- Ge2SiN4 (#74), (001) in-plane biaxial strain of -1.5%: PBEsol+D3(BJ) calculated smallest direct gap 2.423 eV